First-principles data

crystal; space group; functional; atomic volume [Å3/atom]
AuTlBr₄; C2/m; vdW-DF-C09; 30
SrCuAgPbSSe₃; P1; DFT-PBEsol; 25